an O vacancy with added F near the interface of amorphous Al2O3 on amorphous InGaZnO4, 1.4 Å into the amorphous Al2O3 from interface 2 by hybrid DFT (HSE06) (remark: one site in one model; a nearby site is lower; a lower state of another sort isn't counted; a lower structure may be missing; not checked against measurements) => passivation reaction energy (negative if exothermic) exchanging atoms with F2 molecules (Fermi level at mid-gap of amorphous InGaZnO4) -3.43 eV, passivation reaction energy (negative if exothermic) from HF, releasing 1/2 H2 (Fermi level at mid-gap of amorphous InGaZnO4) -0.52 eV
V_O + F near the interface of a-SiO2 on a-InGaZnO4 (model 2), 0.5 Å deep in a-InGaZnO4, measured from interface 1 by HISS (remark: one site in one model; includes a wider rearrangement of the stack; a lower structure may be missing; not checked against measurements) => passivation reaction energy (negative if exothermic) exchanging atoms with F2 molecules (Fermi level at mid-gap of amorphous InGaZnO4) -3.73 eV, passivation reaction energy (negative if exothermic) from HF, releasing 1/2 H2 (Fermi level at mid-gap of amorphous InGaZnO4) -0.69 eV